Calculated properties

Crystal & System & Theory & Remark & log10(k$_1$/s⁻¹), forward step, T = 200 °C & log10(k$_1$/s⁻¹), forward step, T = 300 °C & log10(k$_1$/s⁻¹), forward step, T = 400 °C & Common logarithm of the rate constant of the back reaction in s⁻¹ per site, at 300 °C and unit coverages \\
\hline
the reaction Ni(cyclo[CCHCHCHCH])(NO)* → Ni(NO)* + cyclo[CCHCHCHCH]* on Si-terminated NiSi2(111) & - & harmonic transition-state theory on optB88-vdW//rev-vdW-DF2 & the same calculation in rev-vdW-DF2 missed its lab check on barriers & -0.2 & 2.6 & 4.6 & 6.0 \\
reaction acac* → CH3C(O)CHC(CH2)O* + H* on Si-terminated MnP-type RhSi(011) (axes b < a < c) & acac: acetylacetonate & harmonic transition-state theory on RPBE//rev-vdW-DF2 & - & 9.7 & 10.4 & 10.9 & 6.4 \\